First-principles data

Ag2ZnGeTe4 in I-42m by rev-vdW-DF2 => volume 31.8 Å³/atom
tetragonal Ag3BiSe4 in I-42m by DFT-LDA => volume 26.4 Å³/atom
PbH2CdO2Cl2 in P3m1 by WC => volume 16.0 Å³/atom
trigonal AlBaGe2In in P3m1 by MACE-MPA-0 (machine-learned potential) => volume 27.5 Å³/atom
tetragonal AlNaS2 in I-4m2 by r2SCAN meta-GGA => volume 20.2 Å³/atom
Zn2AsI in I-42d by r²SCAN+D3(BJ) => volume 26.7 Å³/atom
rhombohedral AlAu2F6Na in R-3 by PET-MAD-S 1.6+D3(BJ) (machine-learned potential) => volume 12.6 Å³/atom
orthorhombic ordered Ga1.5Al0.5PN in Amm2 by r2SCAN meta-GGA => volume 15.3 Å³/atom